* HfTi2C3 in P-3m1, (01-12) surface: DFT-r2SCAN work function 4.41 eV
* triclinic Li2 Mn3 O7 in P-1: DFT-HSE06 theoretical band gap 3.56 eV
* double perovskite barium nickel tungstate: r2SCAN+U density 7.70 g/cm³, energy above competing phases -31 meV/atom
* monoclinic O9 Ti1 V3 in C2/m: DFT-HSE06 (remark: the magnetic order is undecided) net moment 0.08 μB/atom
* rhombohedral Br1 I1 N2 Sr4 in R-3m: DFT-r2SCAN shear modulus 29 GPa, Young's modulus 73 GPa
* Ba3(BO3)2 in R-3c: derived from r2SCAN and from diffusion Monte Carlo on cohesion (with LDA's fixed nodes) cohesive energy per volume by diffusion Monte Carlo 0.382 eV/Å³
* orthorhombic Ac1 Ir1 in Cmcm: DFT-r2SCAN energy of formation -0.64 eV/atom
* tetragonal Si1 Te1 Th1 (001) in I4/mmm: r2SCAN+rVV10 work function 5.09 eV